Simulation summary

With r2SCAN+rVV10, we obtain for SiH2I2 on pristine TiN(111) with an outermost Ti layer (coverage 1.08 per nm², reacted: split into SiH (on Ti), H (on Ti) and 2 × I (on Ti), 1 Si-H and 2 I-Si bonds opened) (remark: the program warned about an electronic state; may include a change of the slab's magnetic state; the slab's magnetism is unchecked; the slab's magnetism is probably much exaggerated) a shortest adsorbate–surface I–Ti distance of 2.77 Å, a shortest adsorbate–surface Si–Ti distance of 2.53 Å and a shortest adsorbate–surface H–Ti distance of 1.95 Å. With rev-vdW-DF2, we obtain for SiI3N(CH3)2 on a C54 TiSi2(131) surface terminated by both Si and Ti atoms (indexed with a < b < c) (remark: an adsorbed state has a lower form, perhaps behind a barrier; some starts fell apart, so it may be short-lived) a shortest I-Ti distance (adsorbate I, surface Ti) of 2.81 Å, a largest C-N bond length inside the adsorbate of 1.47 Å, a d(N–Si) in the adsorbate of 1.71 Å and a largest Si-I bond length inside the adsorbate of 2.62 Å.